Simulation summary

Compound	Symmetry	Theory	Result
lead monosulfide (PbS)	Cmcm, no. 63	a calculation of masses (PBEsol's bands fitted to HSE06's, with spin-orbit coupling)	complexity factor of the electrons in HSE06 2.4; density-of-states mass of the electrons in HSE06 0.44 mₑ; electron mass in HSE06, in the lightest direction 0.19 mₑ; electron mass in HSE06, in the heaviest direction 0.37 mₑ; least vertical distance from the electrons' band to the next, near its edge, in HSE06 0.68 eV; assured complexity factor of the electrons in HSE06 2.0
ordered Cd₀.₅Zn₀.₅GeO₃	R3̄, no. 148	r2SCAN, averaged at 300 K	mean hole mass 4.69 mₑ